{"formula": "Fd-3m LaNi2(110)/Ia-3 Y2O3(110) stack", "xc": "r²SCAN+rVV10", "smallest cross-interface atomic separation [Å]": 1.95, "interfacial dipole [eV]": 0.529}
{"formula": "Pnma Fe3C(110)/F-43m SiC(100) stack", "xc": "r²SCAN+rVV10", "smallest cross-interface atomic separation [Å]": 1.45, "interfacial dipole [eV]": -1.64}
{"formula": "Fm-3m Cu(111) on Pnma SrCaGe(100)", "xc": "r²SCAN+rVV10", "smallest cross-interface atomic separation [Å]": 2.71, "interfacial dipole [eV]": 2.65}
{"formula": "P-62m Pd2Si(0001)/R-3m Bi2Te3(0001) stack", "xc": "r²SCAN+rVV10", "smallest cross-interface atomic separation [Å]": 2.70, "interfacial dipole [eV]": 0.263}
{"formula": "Fm-3m Pt(111)/C2/c SnNb2O6(100) stack", "xc": "r²SCAN+rVV10", "smallest cross-interface atomic separation [Å]": 2.62, "interfacial dipole [eV]": 1.37}
{"formula": "P-42_1c Pd4S(100)/C2/c Rb2PaF7(11-1) stack", "xc": "r²SCAN+rVV10", "smallest cross-interface atomic separation [Å]": 2.23, "interfacial dipole [eV]": 1.32}
{"formula": "Fm-3m VN(100) on Fm-3m PbS(100)", "xc": "r²SCAN+rVV10", "smallest cross-interface atomic separation [Å]": 2.75, "interfacial dipole [eV]": 0.334}
{"formula": "P63/mmc Hf(0001) on P21/c SrBiO3(10-1)", "xc": "r²SCAN+rVV10", "smallest cross-interface atomic separation [Å]": 2.06, "interfacial dipole [eV]": 1.13}